Simulation summary

| compound | space group | functional | result |
|---|---|---|---|
| La2Ag3Ga | Imm2 | DFT (r2SCAN) | average Bader charge of La 1.49 e; average Bader charge of Ag -0.80 e; average Bader charge of Ga -0.59 e |
| ordered LaIr₂Sn₁.₅Ge₀.₅ | #115 | DFT (r2SCAN) | cell volume per atom 21.2 Å^3/atom |